DFT results

With r2SCAN+rVV10, we obtain for an N atom (in C8H19N2OW; bonded to C and W; one of 2 alike) of the adsorbed product of the step O-W(NtBu)2(NMe2)* + H2O → O-W(NtBu)2(OH)* + HNMe2 (earlier: W(NtBu)2(NMe2)2 binds at O-H and loses NMe2 as HNMe2) on SiO2(101) (α-cristobalite, single SiOH: 4.9 nm⁻²) (coverage = 0.61/nm2) (remark: the product may have lower forms) a N–C bond length of 1.44 Å, a N–W bond length of 1.75 Å and a height h above the top non-H atom of the adsorbate-free slab of 2.2 Å.
With transition-state theory on r2SCAN+rVV10, we obtain for pyridine adsorbed on Si(100)-2×1:H, with a single H on every dimer atom (1.18 nm² surface unit cell, gas-phase pressure of 10 Pa) (remark: not checked against measurements) a log10 of the equilibrium fractional coverage by the intact molecule at 250 °C, ignoring reactions of -9.5.
With RPBE//rev-vdW-DF2, we obtain for the reaction star-C4* → CCC* + C* on Ru/Si-terminated CsCl-type RuSi(110) (star-C4: three bare carbon atoms around a fourth) an activation energy from the adsorbed reactant of 1.26 eV.
With DFT (r2SCAN), we obtain for an O atom (bonded to 3 Ga; 2.48 Å from the defect) at an O vacancy holding two H (charge +2; as one H on metal and a hydroxyl; the missing O was bonded to 3 Ga; nearest metals Ga at 1.8 Å, Ga at 1.8 Å, Ga at 2.6 Å, Ga at 3.1 Å and Ga at 3.5 Å) in a-Ga2O3 (remark: not checked against measurements; a learned potential made the glass; without the cell's charged background, about 0.2 eV higher per unit of positive charge; with the core hole its sign may differ) an initial-state contribution to the O 1s binding energy shift from the average over O atoms in the defect-free film of 0.27 eV and a ΔE_B(O 1s, initial state) with respect to the same site in the defect-free cell of 0.39 eV.
With r2SCAN+rVV10, we obtain for wurtzite Al0.67Sc0.33N containing 4.17 at.% yttrium relative to total cations (stress-free, Al30Sc16Y2N48 SQS supercell, one configuration, monodomain) (remark: not checked against measurements) a piezoelectric tensor element e33 of 2.62 C/m², a piezoelectric tensor element e31 of -0.76 C/m², a piezoelectric tensor element e15 of -0.25 C/m² and a substrate-clamped piezoelectric coefficient (e31,f) of -2.54 C/m².
With optB88-vdW//rev-vdW-DF2, we obtain for CH3CH(ads) → CH2CH(ads) + H(ads) on the Ir(111) surface (remark: the same calculation in rev-vdW-DF2 missed its lab check) an activation energy from the adsorbed reactant of 0.43 eV.
Calculations on aqueous [ScCl(H2O)7]²⁺ (square antiprismatic, singlet) with ωB97M-V/SMD//B3LYP-D4 with no outer waters yield a HOMO energy of -10.399 eV, an E_LUMO (possibly a diffuse state) of 0.314 eV, a ΔG_solv (implicit solvent) of -930.1 kJ/mol and a magnitude of the dipole moment with the center of mass as origin of 12.52 D.
With scalar-relativistic Hartree-Fock, we obtain for an isolated system of one neutral lutetium atom and one neutral platinum atom (lowest state found, E(AB) − E(A) − E(B)) (remark: not checked against measurements) an interatomic potential at 0.45 Å of 7342.1 eV, an interatomic potential at 0.5 Å of 5159.2 eV, an interatomic potential at 0.6 Å of 2606.9 eV, an interatomic potential at 0.7 Å of 1411.2 eV, an interatomic potential at 0.8 Å of 799.8 eV and an interatomic potential at 0.9 Å of 466.0 eV.